Calculated properties

crystal	system	theory	remark	lower limit of the common logarithm of the Ru(0001)-to-SiO<sub>2</sub> uptake-rate ratio at 150 °C	lower limit of the common logarithm of the Ru(0001)-to-SiO<sub>2</sub> uptake-rate ratio at 250 °C	lower limit of the common logarithm of the Ru(0001)-to-SiO<sub>2</sub> uptake-rate ratio at 350 °C	upper bound of log_10(r_Ru(0001)/r_SiO<sub>2</sub>), r = uptake rate, at 150 °C	upper bound of log_10(r_Ru(0001)/r_SiO<sub>2</sub>), r = uptake rate, at 250 °C	upper bound of log_10(r_Ru(0001)/r_SiO<sub>2</sub>), r = uptake rate, at 350 °C
pair of bare Ru(0001) and, as its reference, amorphous SiO<sub>2</sub> with 4.1 OH/nm²	initial uptake of (benzene)(1,3-cyclohexadiene)ruthenium after the inhibitor bis(dimethylamino)dimethylsilane (100 Pa; a full layer wherever it stays), precursor partial pressure 10 Pa	transition-state theory on r2SCAN+rVV10 (no better than guessing on published processes)	this method missed its lab check on sticking probabilities; first steps on ideal surfaces, not a film's selectivity; one patch of a glass that a learned potential made; the limits are for a further step that takes 1 s or no time; the slab has a lower form; this approach missed its lab check on selectivity; uptake on Ru(0001) may be too high; uptake on SiO2 is rough	18.5	15.0	12.6	23.0	21.3	20.2